Crystal & Case & Theory & Remark & Result \\
\hline
gaseous GeHFCl2 & name: dichlorofluorogermane & ωB97M-V//ωB97X-D3(BJ) & - & vertical ionization energy 12.14 eV \\
amorphous In-Ga-Zn oxide (In:Ga:Zn = 2:3:1) & Zn atom (neighbours O at 1.96, 2.00, 2.04 and 2.06 Å; nearest metal In at 2.77 Å; 1.62 Å from the defect) at an O vacancy (charge +1; the missing O was bonded to 2 In, 1 Ga and 1 Zn; nearest metals Zn at 1.6 Å, In at 1.9 Å, In at 2.4 Å, Ga at 2.6 Å and Ga at 3.7 Å) & LAK on r²SCAN geometries & a learned potential made the glass; it may ionize in a larger cell; this form is never the stable one in HSE06 & s-orbital spin population in the atom's PAW sphere 0.010 electrons; n$_p$↑ − n$_p$↓ within the atomic PAW sphere 0.009 electrons; d-orbital spin population in the atom's PAW sphere 0.012 electrons \\